First-principles data

crystal & theory & main component Vzz of the EFG tensor at Ni [×10²¹ V/m²] & electric field gradient asymmetry η at the nickel nucleus & magnitude of e²qQ/h at the Ni site [MHz] & highest Ni NQR frequency [MHz] & main component Vzz of the EFG tensor at O [×10²¹ V/m²] & electric field gradient asymmetry η at the oxygen nucleus \\
\hline
O1-nickel dioxide & r2SCAN+U+rVV10 & -2.05 & 0.00 & 8.03 & 4.01 & -4.03 & 0.00 \\